Computed values

α-cristobalite SiO2(101) with 4.9 single silanols per nm², band of the antisymmetric C-H stretch of CH3 bonded to C (6 modes per cell) at the reacting site after the step O-H* + Hf(OEt)4 → O-Hf(OEt)3* + EtOH, 1.6 nm² cell by r²SCAN+rVV10 (remark: the product may have lower forms) → average bond length for the stretching mode 1.093 Å, Cartesian force constant of the bonded pair projected onto the bond axis 29.8 eV/Å²